| formula | case | theory | remark | stable defect charge at EF − EV = 0, with EV that of Si0.75Ge0.25 [e] | stable charge state for the Fermi level at the Si0.75Ge0.25 conduction band minimum [e] |
|---|---|---|---|---|---|
| interfacial Ge dangling bond (Si₂Ge back-bonds) at SiO2 on unstrained Si0.75Ge0.25(001) | 0.9 Å into the Si0.75Ge0.25 from interface 1 | TASK | one site in one model; shallow levels aren't counted | 0.00 | -1 |